Relaxed structures from a DFT study of the aqueous half-reaction [VOF(OH)(H2O)3] + H⁺ + e⁻ ⇌ [VF(OH)2(H2O)3]

They can include metastable forms and fragments. Learned potentials proposed many of the starting structures.

A dissolved species (1 F, 6 H, 4 O and 1 V atoms, triplet), relaxed in B3LYP-D4 in a continuum of water:
12
pbc="F F F"
V -0.084 -0.208 -0.165
F -1.593 -0.961 -0.953
O -1.305 0.228 1.533
O 1.094 -1.185 0.9
O 0.303 1.588 -0.473
O 1.069 -0.805 -1.862
H -0.09 2.217 0.153
H -0.919 0.804 2.213
H 0.898 -1.211 1.85
H 2.022 -0.624 -1.813
H -2.178 0.608 1.336
H 0.782 -0.45 -2.72

A dissolved species (1 F, 8 H, 5 O and 1 V atoms, triplet), relaxed in B3LYP-D4 in a continuum of water:
15
pbc="F F F"
V -0.075 0.313 0.025
F 1.495 1.329 0.475
O -1.122 -1.191 -0.505
O -0.676 0.216 2.077
O 1.404 -1.279 0.589
O 0.602 0.376 -2.002
O -1.277 1.748 -0.182
H -1.514 -1.697 0.222
H 0.907 1.24 -2.323
H -0.481 -0.619 2.532
H 2.317 -0.952 0.54
H -1.3 2.147 -1.065
H -0.037 0.061 -2.662
H -1.619 0.386 2.237
H 1.377 -2.08 0.043

A dissolved species (1 F, 6 H, 4 O and 1 V atoms, triplet), relaxed in B3LYP-D4 in a continuum of water:
12
pbc="F F F"
V -0.132 0.073 -0.148
F -1.82 0.65 -0.679
O 0.205 -0.364 1.632
O 1.268 -0.088 -1.368
O -0.711 -1.911 -0.683
O 0.402 2.093 0.306
H 0.097 -1.301 1.859
H 1.844 0.69 -1.439
H -0.038 -2.601 -0.568
H -1.511 -2.254 -0.253
H -0.279 2.76 0.118
H 0.676 2.252 1.225

A dissolved species (1 F, 8 H, 5 O and 1 V atoms, triplet), relaxed in B3LYP-D4 in a continuum of water:
15
pbc="F F F"
V -0.071 -0.182 -0.308
F 0.368 -1.811 0.615
O 1.916 0.045 -1.071
O -0.478 1.666 -0.553
O -0.552 -0.936 -1.965
O 0.794 0.557 1.627
O -2.046 -0.382 0.483
H -1.48 -1.206 -2.041
H -2.456 0.446 0.783
H 0.371 1.346 2
H 0.274 2.223 -0.804
H 2.104 -0.475 -1.869
H 2.628 -0.17 -0.446
H -2.129 -1.002 1.226
H 0.759 -0.12 2.322

A dissolved species with 12 outer waters (1 F, 32 H, 17 O and 1 V atoms, triplet), relaxed in B3LYP-D4 in a continuum of water:
51
pbc="F F F"
V -0.527 -0.174 0.394
F -0.167 -1.704 1.581
O 1.543 -0.036 -0.105
O -0.931 1.533 -0.397
O -0.804 -1.257 -1.155
O -0.048 0.908 2.189
O -2.571 -0.258 0.957
H -1.732 -1.333 -1.467
H -2.92 0.645 1.151
H 0.098 1.878 2.032
H -0.174 2.069 -0.676
H 1.667 -0.206 -1.068
H 2.064 -0.722 0.391
H -2.714 -0.815 1.76
H 0.789 0.596 2.619
O 1.072 -0.297 -2.772
H 1.419 -0.932 -3.415
H 0.275 -0.723 -2.345
O 2.32 0.092 3.307
H 2.613 -0.625 2.708
H 2.979 0.795 3.198
O 1.194 2.482 -2.809
H 1.718 2.781 -3.567
H 1.153 1.502 -2.894
O 0.521 3.513 1.654
H 1.186 3.318 0.944
H 1.024 3.943 2.361
O 2.908 -3.85 -0.51
H 3.49 -3.491 -1.197
H 1.991 -3.782 -0.885
O 0.331 -3.676 -1.355
H 0.181 -3.951 -2.272
H -0.088 -2.772 -1.282
O -3.007 2.456 1.024
H -2.717 2.872 1.849
H -2.176 2.318 0.496
O -3.422 -1.172 -2.247
H -4.082 -1.279 -1.545
H -3.276 -0.194 -2.311
O -2.715 1.463 -2.402
H -3.395 2.115 -2.177
H -2.05 1.515 -1.66
O 2.472 -2.019 1.472
H 2.73 -2.712 0.814
H 1.502 -2.131 1.6
O 2.297 2.679 -0.252
H 2.17 1.726 -0.059
H 1.978 2.751 -1.182
O -2.389 -2.072 2.994
H -1.474 -2.066 2.626
H -2.306 -1.7 3.885

A dissolved species with 12 outer waters (1 F, 30 H, 16 O and 1 V atoms, triplet), relaxed in B3LYP-D4 in a continuum of water:
48
pbc="F F F"
V -0.67 -0.369 -1.106
F -2.406 -0.026 -1.733
O -0.219 -0.48 0.736
O 0.73 -0.689 -2.286
O -1.168 -2.418 -1.1
O -0.316 1.703 -1.103
H -0.363 -1.363 1.113
H 1.248 0.09 -2.593
H -0.424 -2.998 -0.787
H -1.915 -2.561 -0.459
H -0.974 2.238 -0.59
H 0.584 1.983 -0.801
O 0.937 -3.852 -0.19
H 1.672 -3.226 -0.413
H 1.133 -4.663 -0.684
O -1.372 1.286 2.386
H -0.915 0.642 1.779
H -1.667 2.004 1.783
O -4.227 1.266 -0.216
H -3.654 0.775 -0.845
H -4.17 0.733 0.608
O 2.384 0.018 1.135
H 2.644 -0.103 2.061
H 1.404 -0.163 1.09
O -3.642 -0.254 2.061
H -4.214 -0.304 2.842
H -2.859 0.289 2.329
O 2.505 1.394 -3.008
H 2.135 2.079 -3.585
H 2.511 1.798 -2.111
O 2.723 -1.891 -0.895
H 2.014 -1.481 -1.46
H 2.758 -1.292 -0.116
O 2.249 2.25 -0.383
H 2.497 3.081 0.047
H 2.43 1.527 0.268
O -2.22 2.985 0.354
H -3.052 2.486 0.132
H -2.431 3.928 0.29
O -3.204 -2.617 0.675
H -3.063 -3.316 1.331
H -3.323 -1.791 1.203
O 1.093 2.436 3.107
H 1.678 2.008 2.463
H 0.209 2.046 2.915
O 5.053 -1.412 -2.309
H 5.642 -2.162 -2.139
H 4.236 -1.615 -1.793
